Computed values

| crystal | symmetry | system | method | remark | result | expt. |
|---|---|---|---|---|---|---|
| CuSn$_4$ | Ccce, no. 68 | - | r2SCAN meta-GGA | - | density of states within about 0.4 eV of the Fermi energy 0.407 states/eV per atom | - |
| Al$_2$Mg$_7$Zn$_2$ | C2/m, no. 12 | - | DFT (PBEsol) | - | elastic-constant Debye temperature T$_D$ 337.0 K | - |
| K2IrF6 | P-3m1 | neutral He interstitial, 27-atom cell, from the pure elements | DFT (PBEsol) | - | formation energy 0.73 eV | - |
| CuTi$_3$ | P4/mmm, no. 123 | neutral Cu antisite on the Ti site (next to 4 Cu and 8 Ti), 32-atom cell | HSE12s | doubtful: the average over energy may be far from the value at the Fermi level itself, and can even change the other way | density of states within about 0.4 eV of the Fermi energy 0.731 states/eV per atom | - |
| Ga$_3$In$_4$P$_3$Sb$_4$ | P1, no. 1 | Al on the In site (site 2 of 4), 1 in 8 | HSE06 hybrid DFT | doubtful: it includes the strain energy of another functional's geometry | energy of substitution -0.30 eV | - |
| SrPd3Si | P4/nmm | neutral Pd vacancy (9-fold site), 40-atom cell, from the pure elements | DFT (PBEsol) | - | formation energy 1.34 eV | - |
| CdHg2Zn2Se5 | R3m | (11-20) surface, 4.2 Å film | HISS | - | calculated band-gap energy 2.83 eV | - |
| GaInMgO$_6$Zn$_2$ | Pm, no. 6 | - | DFT (PBEsol) | - | mean atomic volume 11.9 Å^3/atom | - |
| cubic perovskite BaO$_3$Zr | - | neutral F interstitial, 40-atom cell | r2SCAN meta-GGA | - | calculated widest gap in the density of states around E$_F$ 2.458 eV; calculated E$_{LUMO}$ − E$_{HOMO}$ 0.898 eV | undoped BaO3Zr (cubic perovskite, Pm-3m): band gap = 5.3 eV |
| HfMoNiTi(110) slab | F-43m, no. 216 | 6.6 Å film | DFT (PBEsol) | - | density of states within about 0.2 eV of the Fermi energy 0.993 states/eV per atom | - |
| HfCoSi3 | Cmmm | (100) surface, 5.7 Å film | HSE06 hybrid DFT | - | density of states within about 0.2 eV of the Fermi energy 0.488 states/eV per atom | - |
| Ge$_3$Ti$_2$Zn(010) slab | Amm2, no. 38 | 3.7 Å film | SG4 | - | density of states within about 0.2 eV of the Fermi energy 0.928 states/eV per atom | - |
| NiP$_4$Pd$_7$Y$_2$ | C2, no. 5 | middle pair | HSE06 hybrid DFT | doubtful: it includes the strain energy of another functional's geometry | pair association energy (negative favors association) 0.094 eV | - |
| Ni$_2$SnZr$_2$(100) slab | P4$_2$/mnm, no. 136 | 14.0 Å film | HSE06 hybrid DFT | - | E$_{vac}$ − E$_F$ 3.55 eV | - |
| La3Al4Ge2 | C2/m | - | DFT (PBEsol) | - | density of states within about 0.2 eV of the Fermi energy 0.375 states/eV per atom; G$_H$ 55.53 GPa; polycrystalline Young's modulus (Hill) 133.2 GPa; VRH Poisson's ratio 0.200; longitudinal sound speed in the polycrystalline material 5.293 km/s; transverse acoustic velocity v$_T$ in polycrystalline form 3.243 km/s | - |
| BiCuS$_2$(100) slab | Fdd2, no. 43 | 7.6 Å film | r2SCAN meta-GGA | - | electron affinity 3.38 eV | - |